DFT (r2SCAN) run on germanium dangling bond back-bonded to three germanium atoms near the interface of HfO2 with Ge(001), 0.7 Å into the Ge from interface 2, the lower (001) face of Ge against HfO2, total charge 0, reaction: Ge• + HF → Ge-F + H (remark: one path at one site in one model; the released atom ends up bonded, not free; only H's modes are counted, with one too many at the saddle; not checked against measurements) finished: zero-point correction to the forward barrier (with hydrogen) = -0.101 eV, zero-point correction to the forward barrier (with deuterium) = -0.072 eV, zero-point correction to the reverse barrier (with hydrogen) = -0.143 eV, zero-point correction to the reverse barrier (with deuterium) = -0.101 eV, zero-point correction to the reaction energy (with hydrogen) = 0.042 eV, zero-point correction to the reaction energy (with deuterium) = 0.030 eV
DFT (r2SCAN) run on O-vacancy defect near the interface of an amorphous HfO2 film on amorphous SiO2 (model #2), 5.3 Å into the amorphous SiO2 from interface 1, total charge 0, reaction: Si-Si + H2O → Si-OH + H-Si (remark: one path at one site in one model; only H's modes are counted; not checked against measurements) finished: zero-point correction to the forward barrier (with hydrogen) = -0.118 eV, zero-point correction to the forward barrier (with deuterium) = -0.084 eV, zero-point correction to the reverse barrier (with hydrogen) = -0.047 eV, zero-point correction to the reverse barrier (with deuterium) = -0.033 eV, zero-point correction to the reaction energy (with hydrogen) = -0.071 eV, zero-point correction to the reaction energy (with deuterium) = -0.050 eV
DFT (r2SCAN) run on V_O near the a-SiO2/β-Ga2O3(-201) interface, 1.0 Å into the β-Ga2O3 from interface 1, total charge +2, reaction: H in the O vacancy + H on a nearby anion → the vacancy + H2 (remark: one path at one site in one model; only H's modes are counted; not checked against measurements) finished: zero-point correction to the forward barrier (with hydrogen) = -0.166 eV, zero-point correction to the forward barrier (with deuterium) = -0.117 eV, zero-point correction to the reverse barrier (with hydrogen) = 0.001 eV, zero-point correction to the reverse barrier (with deuterium) = 0.001 eV, zero-point correction to the reaction energy (with hydrogen) = -0.167 eV, zero-point correction to the reaction energy (with deuterium) = -0.118 eV
DFT (r2SCAN) run on regular gallium–oxygen bond near the interface of Al2SiO5 on GaN(0001), 0.1 Å into the amorphous Al2SiO5 from interface 1, the Ga face, (0001), of GaN against Al2SiO5, total charge 0, reaction: Ga-O + H2 → Ga-H + H-O (remark: one path at one site in one model; the products have a lower arrangement; only H's modes are counted, with one too many at the saddle; not checked against measurements) finished: zero-point correction to the forward barrier (with hydrogen) = 0.019 eV, zero-point correction to the forward barrier (with deuterium) = 0.013 eV, zero-point correction to the reverse barrier (with hydrogen) = -0.050 eV, zero-point correction to the reverse barrier (with deuterium) = -0.036 eV, zero-point correction to the reaction energy (with hydrogen) = 0.069 eV, zero-point correction to the reaction energy (with deuterium) = 0.049 eV
DFT (r2SCAN) run on regular O atom near the interface of Al2O3 on As-terminated In0.5Ga0.5As(001), 1.0 Å into the amorphous Al2O3 from interface 1, the upper As-terminated (001) face of In0.5Ga0.5As against Al2O3, total charge +1, reaction: H in a bond of the channel → H on the interface's O (remark: one path at one site in one model; only H's modes are counted; not checked against measurements) finished: zero-point correction to the forward barrier (with hydrogen) = -0.070 eV, zero-point correction to the forward barrier (with deuterium) = -0.049 eV, zero-point correction to the reverse barrier (with hydrogen) = -0.180 eV, zero-point correction to the reverse barrier (with deuterium) = -0.127 eV, zero-point correction to the reaction energy (with hydrogen) = 0.110 eV, zero-point correction to the reaction energy (with deuterium) = 0.078 eV
DFT (r2SCAN) run on Si4O5N2 on Si(001), Si dangling bond (backed by three Si, a centre of the Pb family) near the interface, 0.9 Å into the Si from interface 1, total charge -1, reaction: Si-H → bare Si + H in a nearby bond (remark: one path at one site in one model; an end point may not be fully relaxed; more than one step, with one saddle converged; the path dips below its end; the products have a lower arrangement; only H's modes are counted; the same calculation in HSE06 missed its lab check) finished: zero-point correction to the forward barrier (with hydrogen) = -0.062 eV, zero-point correction to the forward barrier (with deuterium) = -0.044 eV, zero-point correction to the reverse barrier (with hydrogen) = -0.047 eV, zero-point correction to the reverse barrier (with deuterium) = -0.033 eV, zero-point correction to the reaction energy (with hydrogen) = -0.015 eV, zero-point correction to the reaction energy (with deuterium) = -0.011 eV
DFT (r2SCAN) run on Ge_2Si≡Ge• defect near the interface of SiO2 on unstrained Si0.25Ge0.75(001), 0.5 Å into the Si0.25Ge0.75 from interface 2, total charge 0, reaction: Ge-H + H′2 → Ge-H′ + HH′ (remark: one path at one site in one model; only H's modes are counted; the same calculation in HSE06 missed its lab check) finished: zero-point correction to the forward barrier (with hydrogen) = -0.038 eV, zero-point correction to the forward barrier (with deuterium) = -0.027 eV, zero-point correction to the reverse barrier (with hydrogen) = -0.110 eV, zero-point correction to the reverse barrier (with deuterium) = -0.078 eV, zero-point correction to the reaction energy (with hydrogen) = 0.072 eV, zero-point correction to the reaction energy (with deuterium) = 0.051 eV
rev-vdW-DF2 run on reaction Ru(acac)2(CO)2* → Ru(CH3C(O)CC(CH3)O)(acac)(CO)2* + H* on Al-terminated RuAl(100), acac: acetylacetonate (remark: the barrier may be far too high, as the path may not begin at the reactant's lowest pose) finished: zero-point correction to the forward barrier = -0.17 eV